Simulation summary

r2SCAN gives B4 Co2 Mn1 [Immm, #71] (90° spiral magnetic order) (remark: doubtful) an energy difference ΔE with respect to the FM-initialised solution of 10.50 meV per Mn atom.